Calculated properties

[r2SCAN+rVV10] Nb2 Te1 Ti2 (P4/nmm) (remark: the magnetic order is undecided): net moment = 0.00 μB per atom
[r2SCAN] Li2 O5 Zn4 (Pnnm): net moment = 0.00 μB per atom
[B3LYP] O26 Sn4 Ti9 (C2/m): net moment = 0.00 μB per atom
[r2SCAN] C1 Cl2 V2 (P3̄m1): net moment = 0.00 μB per atom
[PBEsol] Cu32 Ga1 Ge3 Li16 Si12 (Im3̄m): net moment = 0.00 μB per atom
[r2SCAN] Ag1 Al1 Te4 Zn2 (I4̄2m): net moment = 0.00 μB per atom
[r2SCAN] Cu2 Li5 Si2 (P3̄m1): net moment = 0.00 μB per atom
[r2SCAN+rVV10] Sc2TcCu (Fm-3m): net moment = 0.00 μB per atom
[r2SCAN+rVV10] ordered YSe₀.₇₅S₀.₂₅ (Pm3̄m): net moment = 0.00 μB per atom
[r2SCAN] Co1 Po1 Ti1 (F4̄3m): net moment = 0.00 μB per atom
[r2SCAN+rVV10] Ga1 Ge1 Ir2 (Pmn2₁): net moment = 0.00 μB per atom
[r2SCAN+rVV10] B1 BaTe: net moment = 0.00 μB per atom
[r2SCAN] Ga2 Mg3 P4 (I4̄2m): net moment = 0.00 μB per atom
[r2SCAN+U] GeV2O7 (C2/c): net moment = 0.00 μB per atom
[r2SCAN] BaCaTiO4 (P21/c): net moment = 0.00 μB per atom
[PBEsol] B1 Mg3 N1 (P3̄m1): net moment = 0.00 μB per atom